Simulation summary

LiHgPO4 (I-4, no. 82); r2SCAN meta-GGA; nearest-neighbour bond length d(P–O) 1.55 Å; nearest-neighbour bond length d(Li–O) 1.96 Å; nearest-neighbour bond length d(Hg–O) 2.26 Å